Calculated properties

DFT-HSE06 run on monoclinic ZrO2, C_O, 4e site, 3 Zr + 1 O neighbors, mean distance 2.21 Å (remark: an unsure finite-size correction; the host's gap may be too narrow) finished: ε(6+/4+) − Ev = 2.61 eV, Ec − ε(6+/4+) = 2.66 eV
r2SCAN with HSE06 band edges run on GeSi3 in P-4m2, Co on Si's site, an ordered alloy, on the 1c site with 4 Si neighbours at a mean 2.36 Å (remark: less sure for a partly filled d or f shell; this method missed its lab check) finished: ε(1+/0) − Ev = 0.29 eV, Ec − ε(1+/0) = 0.63 eV, ε(0/1-) − Ev = 0.65 eV, Ec − ε(0/1-) = 0.28 eV
G₀W₀@r2SCAN + r2SCAN+rVV10 relaxation energies run on α-As2Te3 in C2/m, W_As, 4i site, CN = 6 (Te), mean d = 2.87 Å (remark: spin-orbit coupling matters here, and is left out; less sure for a partly filled d or f shell; a charge may not be stable; not converged with the cell's size; not checked against measurements) finished: ε(3+/2+) − Ev = 0.23 eV
G₀W₀@r2SCAN + r2SCAN relaxation energies run on ferroelectric LiNbO3, N_O (remark: an unsure finite-size correction; the host's gap is unsure; not converged with the cell's size; not checked against measurements) finished: ε(5+/4+) − Ev = 1.66 eV
dielectric-dependent range-separated hybrid r2SCAN run on Zr on W's site beside a vacancy of S in free-standing monolayer 2H-WS2 (remark: depends on the cell's size; such values missed their lab check) finished: ε(1+/0) − Ev = 0.16 eV, Ec − ε(1+/0) = 2.77 eV, defect level ε(+1/0) with respect to the vacuum level = -6.27 eV
r2SCAN+rVV10 run on Co_i (intralayer) in free-standing monolayer 2H-MoTe2 (remark: the carrier is lower when delocalised; such values missed their lab check) finished: ε(1-/2-) − Ev = 2.05 eV, Ec − ε(1-/2-) = -0.88 eV, defect level ε(-1/-2) with respect to the vacuum level = -3.02 eV
DD-r2SCAN run on wurtzite AlN in P63mc, vacancy of Al next to interstitial H, in its lowest form at each charge (remark: not checked against measurements) finished: ε(1-/2-) − Ev = 2.87 eV, pressure coefficient of the (-1/-2) charge transition level with respect to the valence band edge = 8 meV/GPa, ∂(E_CBM − ε(-1/-2))/∂P = 36 meV/GPa
DD-RSH-CAM run on GaAl7N8 in Cm, Ge_Al, chemically ordered alloy, 4b site, 4 N neighbors, mean bond length 1.89 Å (remark: this method missed its lab check) finished: ε(1+/1-) − Ev = 5.35 eV, Ec − ε(1+/1-) = 0.63 eV